First-principles data

Compound  Symmetry  System  Functional  Remark  Ead of H using RPBE [eV]
(10-12) hexagonal CaAuP surface  P63/mmc  -  RPBE  -  -0.12
AgZn3  P-6m2  (10-10) surface  RPBE  relaxed again to a volume 9% larger than its try's  0.46